Computed values

With DFT (LDA), we obtain for Au at the Cu position (next to 2 Al, 6 Cu, 2 Nb and 2 Ta) in tetragonal TaNbCu3Al3 in P4mm (1 in 12) (remark: doubtful: it includes the strain energy of another functional's geometry) a substitution energy of -0.19 eV.
With MEAM (force field), we obtain for hexagonal PdNi5 (10-10) in P-62m (11.3 Å film) a surface energy of 1.89 J/m².
Calculations on cubic TaMnRuGa (1 1 0) in F-43m (8.5 Å film) with DFT-r2SCAN (remark: doubtful: it includes the strain energy of another functional's geometry) yield a surface energy of 1.83 J/m².
Calculations on tetragonal RhCo in P4/mmm with PBEsol+DMFT yield a calculated band gap of 0.00 eV.
With DFT-PBEsol, we obtain for monoclinic PbSiGe16C2 in Pm a density of 5.504 g/cm³, a mean distance to the nearest neighbour of 2.310 Å, a lattice constant a of 6.951 Å, a lattice constant b of 3.846 Å, a lattice constant c of 16.21 Å and a β of the conventional cell of 98.21 °.
With GAM, we obtain for Si substituting for N (site 1 of 8) in ScInN2 in R3m (1 in 24) (remark: doubtful) a net spin moment of the cell of 0.359 μB and a largest spin moment on one atom of 0.064 μB.
With SevenNet-l3i5 (machine-learned potential), we obtain for a neutral Sr interstitial in SrCaTi2N4 in P4mm (32-atom cell, from the pure elements) a formation energy of 2.82 eV.
Calculations on orthorhombic MgCdAgCu in F222 with SevenNet-l3i5 (machine-learned potential) (remark: doubtful: the cell and its end members may not have kept one structure) yield an energy of mixing from MgAg2Cu and MgCd2Cu in the I4/mmm structure of -17.80 meV/atom.
With HISS, we obtain for orthorhombic Ba6Au2Al (1 0 0) in Fmmm (5.7 Å film) (remark: doubtful: it includes the strain energy of another functional's geometry) a surface energy of 0.35 J/m².
Calculations on ScPd2Ga in Fm-3m with DFT-r2SCAN yield a density of states within about 0.2 eV of the Fermi level of 0.464 states/eV per atom and a mean Fermi velocity of 6.595 10⁵ m/s.
Calculations on tetragonal CaPtAuAl2 (1 0 0) in P4/nmm (6.4 Å film) with DFT-PBEsol (remark: doubtful) yield a work function of 4.00 eV.
With GAM, we obtain for monoclinic ordered Cd0.25Zn0.75S (0 1 0) in Cm (7.7 Å film) an ionization energy of 6.26 eV.
Calculations on a neutral Te self-interstitial in trigonal Cd5HgSeTe5 in P3m1 (36-atom cell, from the pure elements) with DFT-PBEsol yield a formation energy of 1.16 eV.
With DFT-r2SCAN, we obtain for Pd8In in I4/mmm a density of states within about 0.4 eV of the Fermi level of 1.056 states/eV per atom, a shear modulus (Hill average) of 47.55 GPa, a Young's modulus (Hill average) of 130.8 GPa, an elastic constant C11 of 259.2 GPa, an elastic constant C12 of 108.4 GPa and an elastic constant C13 of 158.5 GPa.
With DFT-PBEsol, we obtain for tetragonal TiPtPdAu in I-4m2 a volume of 15.2 Å³ per atom.
Calculations on a (110) thin film of MgIr4 (about 13 Å thick ({210} on the underlying cubic axes)) with DFT-r2SCAN yield a calculated band gap of 0.00 eV.
Calculations on Ga substituting for Si (site 2 of 2) in Sn3Si3N8 in C2 (1 in 6) with BEEF-vdW (remark: doubtful: it includes the strain energy of another functional's geometry) yield a substitution energy of 2.00 eV.
With DFT-PBEsol, we obtain for rhombohedral KBiSe2 (11-20) in R3m (6.3 Å film) an electron affinity of 3.33 eV.
Calculations on Au at the Mn position in Heusler Co2MnGa (1 in 8) with DFT-r2SCAN yield a density of states within about 0.4 eV of the Fermi level of 0.759 states/eV per atom, a spin polarisation near the Fermi level of -9.55 % and a largest spin moment on one atom of 3.126 μB.
Calculations on a neutral vacant Ru site in cubic MgVRuCo in F-43m (32-atom cell, from the pure elements) with r2SCAN+rVV10 yield a formation energy of 2.20 eV.
With HSE06+D3, we obtain for Sn2SSe3 in Cm a volume of 25.9 Å³ per atom.
Calculations on the (100) surface of Zr5Ru in C2/m (5.1 Å film) with DFT-r2SCAN yield a mean distance to the nearest neighbour of 2.826 Å, a distance between the film's outermost nuclei of 3.062 Å and a shortest distance between two atoms of 2.777 Å.
With DFT-HSE06, we obtain for a neutral Y-on-Sc antisite (site 2 of 4) in monoclinic YSc4AlN6 in Cm (24-atom cell, from the pure elements) (remark: doubtful: it includes the strain energy of another functional's geometry) a formation energy of 1.10 eV.
With DFT-PBEsol, we obtain for a (10-10) thin film of Ti6SnSb2 (about 12 Å thick (on the ordered crystal's own axes), with Hf for the outermost Ti) (remark: doubtful: the cells may be in different spin or electronic states, so their differences needn't come from the stated change) a density of states within about 0.2 eV of the Fermi level of 0.924 states/eV per atom.